bare TiN(100) versus amorphous SiO2 with 4.1 OH per nm², initial uptake of (benzene)(1,3-cyclohexadiene)ruthenium after the inhibitor acetylacetone (enol) (100 Pa; a layer with a one-molecule gap in each cell wherever it stays), precursor at 10 Pa by transition-state theory on r²SCAN+rVV10 (no better than guessing on published processes) (remark: this method missed its lab check on sticking probabilities; first steps on ideal surfaces, not a film's selectivity; one patch of a glass that a learned potential made; the limits are for a further step that takes 1 s or no time; the slab has a lower form; this approach missed its lab check on selectivity; uptake on SiO2 may be too low; uptake on TiN(100) is rough) → log₁₀ of uptake rate on TiN(100) over SiO₂ (lower limit, 150 °C) -19.2, log₁₀ of uptake rate on TiN(100) over SiO₂ (lower limit, 250 °C) -17.7, log₁₀ of uptake rate on TiN(100) over SiO₂ (lower limit, 350 °C) -16.7, upper-bound log10 uptake-rate ratio TiN(100)/SiO₂ at 150 °C -11.3, upper-bound log10 uptake-rate ratio TiN(100)/SiO₂ at 250 °C -6.4, upper-bound log10 uptake-rate ratio TiN(100)/SiO₂ at 350 °C -3.1
InGaZnO₄ in the amorphous phase, Zn atom (bonded to 4 O; 3.94 Å from the defect) at an O vacancy (charge +2; the missing O was bonded to 1 Ga and 2 Zn; nearest metals Zn at 2.2 Å, Ga at 2.5 Å, Zn at 2.8 Å, Ga at 3.1 Å and Ga at 3.5 Å) by DFT (r2SCAN) (remark: such values missed their lab check; a learned potential made the glass) → ⁶⁷Zn quadrupole coupling C_Q (eQV_zz/h) 32.0 MHz, asymmetry parameter η of the electric field gradient tensor 0.17
TiO₂:Be (rutile, 1 Be_Ti + 1 V_O in 8 f.u.), lowest arrangement found, stress-free, space group P1 by DD-PBE0 on r²SCAN+rVV10 geometries (remark: not checked against measurements) → computed bandgap 3.87 eV
amorphous In-Ga-Zn oxide (In:Ga:Zn = 2:3:1), O atom (bonded to 1 In and 2 Ga; 3.67 Å from the defect) at interstitial H (charge -1; as a hydroxyl; nearest metals Ga at 2.3 Å, Ga at 2.4 Å, Ga at 2.5 Å, In at 2.5 Å and In at 2.8 Å) by DFT (r2SCAN) (remark: such values missed their lab check; a learned potential made the glass; it may ionize in a larger cell; metals trap two of the electrons, and in HSE06 such forms are almost never as stable as charge +1) → C_Q (e²qQ/h) of ¹⁷O 5.46 MHz, asymmetry parameter η of the electric field gradient tensor 0.62
perovskite CaTiO3 with 1 Sc for Ti and 1 F for O in 8 formula units, lowest arrangement found, stress-free, space group P1, pseudocubic axes a ≤ b ≤ c by DFT (LDA) (remark: not checked against measurements; functionals disagree on how polar it is; the cell is polar, so this may be a frozen ferroelectric's response; includes local shifts around the defects) → ionic polarisation using formal charges 1.1 μC/cm²
the reaction C2H6* → C2H5* + H* on Si-terminated ZrSi2(021) (axes c < a < b) by harmonic transition-state theory on rev-vdW-DF2 (remark: this method missed its lab check on barriers; the barrier may be too low, as DFT didn't follow the whole path) → base-10 logarithm of the forward reaction rate constant in s⁻¹ at 200 °C -0.6, base-10 logarithm of the forward reaction rate constant in s⁻¹ at 300 °C 1.4, base-10 logarithm of the forward reaction rate constant in s⁻¹ at 400 °C 2.8, log10 of the site-normalized backward rate constant in s⁻¹ at unit coverages, 300 °C -4.1, log10 of the reactive uptake coefficient per gas-surface collision at T = 300 °C -10.8
vacuum-separated Hf₀.₅Zr₀.₅O₂ (1̄11) slab containing 6 cation layers and constructed from the monoclinic structure (space group P21/c), Hf and Zr in alternate planes, bare, doped with 2 La for Hf and 1 O vacancy per 44 Å² cell, dopants in the outermost cation layer by r²SCAN+rVV10 (remark: this method missed its lab check) → segregation energy relative to the film center (negative if favorable) -1.502 eV per La
monoclinic HfO2 in P21/c, interstitial Cu, net spin 1 μB at charge 0 and 0 μB at charge -1 by DFT (r2SCAN) (remark: one charge is never the lowest (negative U); such energies were too low in their lab check) → vertical optical ionization energy, electron to the conduction band, initial charge state -1 1.65 eV
Ti-doped polar orthorhombic Hf₀.₅Zr₀.₅O₂ (Pca2₁) with Ti on 3.12% of cation sites, stress-free, one quasi-random Zr16Hf15TiO64 cell by DFT (PBEsol) (remark: not checked against measurements) → isotropic aggregate bulk modulus, (KV + KR)/2 205 GPa, G_VRH 106 GPa
Ni in Fm-3m, Rh on Ni's site by DFT (PBEsol) (remark: the same calculation in RPBE missed its lab check) → isotropic elastic dipole (positive for lattice expansion) 5.8 eV
polar orthorhombic (Pca21) HfO2 with Be on 3.12% of the cation sites and compensating vacancies on 1.56% of the O sites, stress-free, one quasi-random Hf31BeO63 cell, single domain, axis 1 the long one and 3 along the polarization as counted from fluorite by hybrid DFT (HSE06) (remark: not checked against measurements) → piezoelectric coefficient d33 -2.7 pm/V, piezoelectric coefficient d31 -4.1 pm/V, piezoelectric coefficient d32 -1.6 pm/V, piezoelectric coefficient d15 -3.2 pm/V, piezoelectric coefficient d24 4.8 pm/V, substrate-clamped piezoelectric response d33,f along c -4.20 pm/V
monoclinic ZrO2 in P21/c, C on O's site next to Si on Zr's site, charge +2, at a 3-fold site of O, C1 symmetry, local vibrational mode: the highest of 2 by PBEsol at r²SCAN's lattice (remark: its lab check passed, but had no case like this) → ω_harm 1020 cm^-1
CHCCHCHC on the silicon-terminated (021) surface of C49-phase TiSi₂ (lattice parameters a < c < b) by rev-vdW-DF2 → d_min(C–Si), adsorbate C to surface Si 1.87 Å, d_min(C–Ti), adsorbate C to surface Ti 2.26 Å, longest C–C bond in the adsorbed species 1.46 Å, C–H bond distance in the adsorbate 1.09 Å
reaction cyclo[CH2CH2CH2CH2CH]* → cyclo[CH2CH2CH2CHCH]* + H* on N-terminated ε-TaN(10-11) by optB88-vdW//rev-vdW-DF2 (remark: the same calculation in rev-vdW-DF2 missed its lab check) → activation barrier relative to the adsorbed reactant 0.30 eV
PtAl₂ in Fm3̄m, cubic, Pt-on-Al antisite defect (PtAl) by r²SCAN + dilute-defect thermodynamics (remark: not checked against measurements) → Arrhenius formation energy at 300 °C at exact stoichiometry 2.67 eV, effective defect formation energy E_f,eff from the local Arrhenius slope of concentration at 300 °C, off-stoichiometric with 0.2 at.% excess Al 4.16 eV, effective defect formation energy E_f,eff from the local Arrhenius slope of concentration at 300 °C, off-stoichiometric with 0.2 at.% excess Pt 1.92 eV
sinoite (Si₂ON₂), Y dopant on a Si site (YSi) by hybrid DFT (HSE06) (remark: the host's gap may be too narrow; not checked against measurements) → (3+/0) transition level above the valence band 0.64 eV, (3+/0) transition level below the conduction band 5.96 eV, (0/-) acceptor level above the valence band 1.01 eV, (0/-) acceptor level below the conduction band 5.58 eV
gas-phase reaction Mo(cyclo[CH2CHCHCHCHCHCH])(CO)2 + SiF(OH)(OSiH3)2 → MoH(cyclo[CH2CHCHCHCHCHCH])(OSiF(OSiH3)2)(CO)2, second reactant: a molecular model of a silanol beside a fluoride; surface modeled: silica by PW6B95-D3(BJ)//ωB97X-D3(BJ) (remark: not checked against measurements) → enthalpy of activation at 298 K (singlet pathway, from separated reactants) -14.3 kJ mol⁻¹
the aqueous cleavage of the Ta-O bond of TaO(OH)2-OTaO(OH)2 (a cluster model of Ta2O5) by H2SO4, 3 further explicit waters, etchant at 1 mol/L, its parts already together, a path on which the metal first binds the new group by PBE0-D3(BJ)/SMD//B3LYP-D4 (remark: this method missed its lab check; in ωB97M-V/SMD it lies below a neighboring minimum, so is no barrier from that side; includes the metal's uptake of water; the metal may hold too few waters; forms with a further bridge, which can be much lower, were left out) → Gibbs energy ΔG of transition state 3 (hydrogen transfer step) with respect to infinitely separated reactants at 25 °C -63.5 kJ mol⁻¹
gas-phase oxidative addition Ru(acac)2(CO) + NH3 → RuH(acac)2(NH2)(CO), acac: acetylacetonate by ωB97M-V//ωB97X-D3(BJ) (remark: this method missed its lab check on activation energies) → enthalpy of activation at 298 K (singlet pathway, from separated reactants) 203.7 kJ mol⁻¹
N dangling bond (backed by two Si) near the interface of Si₃N₄ on the polar faces of Al₀.₂₅Ga₀.₇₅N, 2.7 Å into the amorphous Si3N4 from interface 1, the metal face, (0001), of Al0.25Ga0.75N against Si3N4, total charge 0, reaction: N-H → bare N + H on a nearby anion by hybrid DFT (HSE06) (remark: one path at one site in one model; not checked against measurements) → ETS − EIS 1.02 eV, energy of the transition state relative to the final state 0.24 eV, reaction energy, ΔE 0.78 eV
A-La₂O₃, Mn dopant on a La site (MnLa), net spin 3 μB at charge +1 and 4 μB at charge 0, in a metastable form at charge +1 by DD-r²SCAN + one-dimensional multiphonon theory with HSE06 coupling (remark: one charge is never the lowest (negative U); may be a broken-symmetry spin state; the host also self-traps holes; from an extrapolated curve; such values missed their lab check badly, and real capture can be far faster) → hole capture cross-section σp at 300 K via direct multiphonon emission, defect charge q = 0 before capture 8.1e-15 cm²
LaNi₂In in Pmma, orthorhombic, r2SCAN structure, axes b < a < c by r²SCAN + Boltzmann transport with a constant mean free path (remark: this method missed its lab check; the bands' parts of the mean Hall coefficient nearly cancel, so unequal scattering could change even its sign) → weak-field ordinary Hall coefficient at 295 K with the magnetic field along the a axis 1.37 ×10⁻¹⁰ m³/C, 295 K ordinary Hall coeff. (low field, B along b, − for electrons, + for holes) -2.43 ×10⁻¹⁰ m³/C, low-field ordinary RH (295 K, H ∥ c) -0.403 ×10⁻¹⁰ m³/C, direction-averaged initial slope dρ_H/dB of the ordinary Hall resistivity at 295 K (negative if electron-like) -0.487 ×10⁻¹⁰ m³/C
amorphous Si₃N₄ with surface densities of 4.3 NH₂ and 4.3 NH per nm², reaction NH2* + OctPO3H2 → C8H18O3P* + NH3 (OctPO3H2 = octylphosphonic acid), 2.33 nm² cell, gas at 10 Pa by transition-state theory on rev-vdW-DF2//r²SCAN+rVV10 (remark: this method missed its lab check on sticking probabilities; its edge-sharing tetrahedra may be unusually reactive; one patch of a glass that a learned potential made; other bonds change too; the slab has a lower form; with estimated vibrations) → base-10 logarithm of the reverse rate coefficient in s⁻¹ at 250 °C 5.0
OH adsorbed on bare Ir(111), coverage 0.98 per nm², intact by r²SCAN+rVV10 (remark: this method missed its lab check) → adsorption energy (negative if bound) -2.71 eV